compound	symmetry	case	functional	remark	result	lab value
CaTaFe4	F-43m, no. 216	+3% equibiaxial strain in (001), other strain components zero	DFT-PBEsol	-	mean nearest-neighbor separation 2.591 Å; shortest Fe nearest-neighbour distance 2.451 Å; longest Fe–neighbour distance in the first coordination sphere 2.510 Å	-
Ti2Se3S	-	sheet, +1.5% biaxial strain in its plane	DFT-PBE	-	mean nearest-neighbor separation 2.511 Å; thickness excluding van der Waals radii 3.245 Å; shortest Ti nearest-neighbour distance 2.430 Å; longest Ti–neighbour distance in the first coordination sphere 2.653 Å	-
Fe2Pt3Ni3	P-4m2, no. 115	-3% equibiaxial strain in (001), other strain components zero	DFT-PBEsol	-	mean nearest-neighbor separation 2.518 Å; shortest Pt nearest-neighbour distance 2.514 Å; longest Pt–neighbour distance in the first coordination sphere 2.642 Å	-
BaTe3	P-421m, no. 113	-	DFT-PBEsol	doubtful	mean nearest-neighbor separation 3.141 Å; shortest Te nearest-neighbour distance 2.997 Å	-
Zn2PBr	P3m1, no. 156	at the lattice parameters of Mn2PBr	rev-vdW-DF2	-	mean nearest-neighbor separation 2.326 Å; avg. 1NN shell distance (Zn site) 2.239 Å	-
ordered In0.25Sc0.25Al0.5N	Pm, no. 6	at the lattice parameters of InGaAl2N4	DFT-PBEsol	-	mean nearest-neighbor separation 1.914 Å; ⟨d⟩ from the Sc site to its 4 NNs 2.056 Å	-
ordered Zn0.5Hg0.5S0.5Te0.5	Pmm2, no. 25	+1.5% shear deformation between [100] and [001]	DFT-PBEsol	-	mean nearest-neighbor separation 2.490 Å; shortest S nearest-neighbour distance 2.390 Å; longest S–neighbour distance in the first coordination sphere 2.575 Å	-
alpha-Sn	Fd-3m	-	DFT (LDA)	-	mean nearest-neighbor separation 2.804 Å; lattice parameter a 6.475 Å; ⟨d⟩ from the Sn site to its 4 NNs 2.804 Å	a = 6.489 Å (α, diamond, below 13 C)
WNb3	P4/mmm	on the lattice of WMo3	DFT-PBEsol	-	mean nearest-neighbor separation 2.716 Å; ⟨d⟩ from the Nb site to its 8 NNs 2.716 Å	-
ordered WGe0.5Si1.5	I41md, no. 109	under uniaxial strain of +2% in the [001] direction, other dimensions fixed	DFT (r2SCAN)	-	mean nearest-neighbor separation 2.625 Å; shortest Si nearest-neighbour distance 2.608 Å; longest Si–neighbour distance in the first coordination sphere 2.742 Å	-
LiFeP	P4/nmm, no. 129	under uniaxial strain of +3% in the [001] direction, other dimensions fixed	DFT (r2SCAN)	-	mean nearest-neighbor separation 2.376 Å; shortest Li nearest-neighbour distance 2.739 Å; longest Li–neighbour distance in the first coordination sphere 2.770 Å	-
ordered FeSe0.5Te0.5	-	free-standing 2D crystal	DFT-PBEsol	-	mean nearest-neighbor separation 2.405 Å; thickness excluding van der Waals radii 3.416 Å; lattice parameter a 3.509 Å; ⟨d⟩ from the Fe site to its 8 NNs 2.466 Å	-
YAlTaNbO8	P2, no. 3	under uniaxial strain of +2% in the [010] direction, other dimensions fixed	DFT-PBE	-	mean nearest-neighbor separation 1.943 Å; shortest Y nearest-neighbour distance 2.201 Å; longest Y–neighbour distance in the first coordination sphere 2.335 Å	-
Si2N2O	Cmc21, no. 36	+3% equibiaxial strain in (001), other strain components zero	DFT-PBEsol	-	mean nearest-neighbor separation 1.691 Å; shortest O nearest-neighbour distance 1.657 Å; longest O–neighbour distance in the first coordination sphere 1.657 Å	-
CuSr2CBr	P4mm	on the lattice of NaSr2CBr	DFT-PBE	-	mean nearest-neighbor separation 2.458 Å; ⟨d⟩ from the Cu site to its 2 NNs 2.559 Å	-
ordered Mo0.75W0.25S2	Imm2, no. 44	under uniaxial strain of +1.5% in the [001] direction, other dimensions fixed	PBE+D3(BJ)	-	mean nearest-neighbor separation 2.403 Å; shortest S nearest-neighbour distance 2.401 Å; longest S–neighbour distance in the first coordination sphere 2.419 Å	-
NaBiSn2O6	P4mm, no. 99	at the lattice parameters of NaBiTi2O6	DFT-PBE	-	mean nearest-neighbor separation 2.054 Å; avg. 1NN shell distance (Sn site) 1.944 Å	-
LiHfZr2	Pmm2, no. 25	under uniaxial strain of +1.5% in the [001] direction, other dimensions fixed	DFT-PBEsol	-	mean nearest-neighbor separation 3.015 Å; shortest Li nearest-neighbour distance 3.015 Å; longest Li–neighbour distance in the first coordination sphere 3.255 Å	-
ordered Mg0.5Cd0.5SnO3	R3, no. 146	+1.8% shear deformation between [11-20] and [0001]	DFT-PBE	-	mean nearest-neighbor separation 2.092 Å; shortest Sn nearest-neighbour distance 2.066 Å; longest Sn–neighbour distance in the first coordination sphere 2.158 Å	-
MoReSn2S8	Pmm2, no. 25	under uniaxial strain of +1% in the [001] direction, other dimensions fixed	rev-vdW-DF2	-	mean nearest-neighbor separation 2.446 Å; shortest Re nearest-neighbour distance 2.387 Å; longest Re–neighbour distance in the first coordination sphere 2.413 Å	-
ordered AuIn0.5Ga0.5O2	C2/m, no. 12	under uniaxial strain of -3% in the [001] direction, other dimensions fixed	DFT (r2SCAN)	-	mean nearest-neighbor separation 2.021 Å; shortest Ga nearest-neighbour distance 1.955 Å; longest Ga–neighbour distance in the first coordination sphere 2.030 Å	-
Hf2Ta3C5	C2/m, no. 12	at the lattice parameters of Ti2Ta3C5	DFT (r2SCAN)	-	mean nearest-neighbor separation 2.195 Å; ⟨d⟩ from the Hf site to its 6 NNs 2.219 Å	-
Pt2S3Se	P3m1	on the lattice of Sn2S3Se	PBE+D3(BJ)	-	mean nearest-neighbor separation 2.448 Å; ⟨d⟩ from the Pt site to its 6 NNs 2.453 Å	-
Ba2SrTi3O9	Pmm2, no. 25	-	DFT-PBE	doubtful: the cell's symmetry or starting geometry may have kept it from a lower structure	mean nearest-neighbor separation 2.078 Å; shortest Sr nearest-neighbour distance 2.668 Å; longest Sr–neighbour distance in the first coordination sphere 3.472 Å	-